First-principles data

With AM05, we obtain for the (110) face of Y3Pd2Al intermetallic (P4/mmm, no. 123) (film 4.9 angstroms in thickness) (remark: doubtful: it includes the strain energy of another functional's geometry) a surface energy per unit area of 1.19 J/m².
With r2SCAN+D3(BJ), we obtain for the (010) surface of Ca5ZnO6 (C2/m) (10.0 Å film) a surface energy per unit area of 1.77 J/m².
With HSE06, we obtain for the (110) face of TaSi2C3 (Cmc2_1, no. 36) (film 14.8 angstroms in thickness) (remark: doubtful: it includes the strain energy of another functional's geometry) a surface energy per unit area of 2.52 J/m².
Calculations on the (110) face of TiV2 intermetallic (I4/mmm, no. 139) (film 6.4 angstroms in thickness) with r2SCAN+D3(BJ)-ATM yield a surface energy per unit area of 2.67 J/m².
Calculations on the (001) face of Pd8InSn2 intermetallic (Immm, no. 71) (film 6.1 angstroms in thickness) with r2SCAN yield a surface energy per unit area of 1.42 J/m².
Calculations on the (100) face of Pd7Ni5 intermetallic (C2/m, no. 12) (film 10.9 angstroms in thickness) with MEAM (force field) yield a surface energy per unit area of 1.67 J/m².
Calculations on the (11-20) face of CoPtCu4 intermetallic (P-3m1, no. 164) (film 7.8 angstroms in thickness) with HSE06 (remark: doubtful: it includes the strain energy of another functional's geometry) yield a surface energy per unit area of 1.60 J/m².
Calculations on the (11-20) face of CaPdSeO6 (P312, no. 149) (film 5.0 angstroms in thickness) with r2SCAN yield a surface energy per unit area of 1.23 J/m².
With r2SCAN, we obtain for the (11-20) face of Cs2SnHgBr6 (cesium tin mercury bromide) (R-3, no. 148) (film 12.0 angstroms in thickness) a surface energy per unit area of 0.10 J/m².
With PBEsol, we obtain for the (100) face of LaRhPdGa2 intermetallic (P4/nmm, no. 129) (film 4.3 angstroms in thickness) a surface energy per unit area of 1.21 J/m².
With r2SCAN, we obtain for the (10-11) face of Ba3Sr2In4 intermetallic (P-3m1, no. 164) (film 9.2 angstroms in thickness) a surface energy per unit area of 0.53 J/m².
With HSE06, we obtain for the (10-10) face of Co2AuCuSn4 intermetallic (P-3m1, no. 164) (film 3.5 angstroms in thickness) (remark: doubtful: it includes the strain energy of another functional's geometry) a surface energy per unit area of 0.49 J/m².
With HSE06, we obtain for the (11-20) face of Cd3HgTe4 (cadmium mercury telluride) (P3m1, no. 156) (film 9.2 angstroms in thickness) a surface energy per unit area of 0.17 J/m².
With r2SCAN, we obtain for the (110) face of Sr3In2As4 (strontium indium arsenide) (C2/m, no. 12) (film 12.1 angstroms in thickness) a surface energy per unit area of 0.59 J/m².
Calculations on the (11-20) face of CrIr intermetallic (P-6m2, no. 187) (film 9.3 angstroms in thickness) with r2SCAN+rVV10 (remark: doubtful: the cells may be in different spin or electronic states, so their differences needn't come from the stated change) yield a surface energy per unit area of 3.58 J/m².
Calculations on the (110) surface of SrCaAg2 (P4/mmm) (10.6 Å film) with r2SCAN yield a surface energy per unit area of 0.59 J/m².
With HSE06, we obtain for the (010) face of BeHg4Te5 (beryllium mercury telluride) (Cm, no. 8) (film 6.7 angstroms in thickness) a surface energy per unit area of 0.15 J/m².
Calculations on the (11-20) surface of TiSi2C3 (P3m1) (4.7 Å film) with r2SCAN+rVV10 yield a surface energy per unit area of 2.76 J/m².
Calculations on the (100) face of ZrGa2Al intermetallic (I-4m2, no. 119) (film 7.7 angstroms in thickness) with r2SCAN yield a surface energy per unit area of 1.64 J/m².
Calculations on the (100) face of FeNi5Ga2 intermetallic (I4/mmm, no. 139) (film 3.7 angstroms in thickness) with HSE06 (remark: doubtful: it includes the strain energy of another functional's geometry) yield a surface energy per unit area of 1.56 J/m².
With PBEsol, we obtain for the (10-11) face of Fe2CoNi2 intermetallic (R-3m, no. 166) (film 8.5 angstroms in thickness) (remark: doubtful: the cells may differ in a second way, such as a distortion that only some of them made, so their differences needn't come from the stated change) a surface energy per unit area of 2.77 J/m².
Calculations on the (001) face of GaAlP2 (gallium aluminum phosphide) (P2/m, no. 10) (film 6.5 angstroms in thickness) with PBEsol yield a surface energy per unit area of 0.82 J/m².
With HSE06, we obtain for the (100) face of NiCu2Al intermetallic (I4/mmm, no. 139) (film 3.5 angstroms in thickness) (remark: doubtful: it includes the strain energy of another functional's geometry) a surface energy per unit area of 1.78 J/m².
Calculations on the (111) surface of Ni3Sb (Pm-3m) (6.4 Å film) with TM (remark: doubtful: it includes the strain energy of another functional's geometry) yield a surface energy per unit area of 1.68 J/m².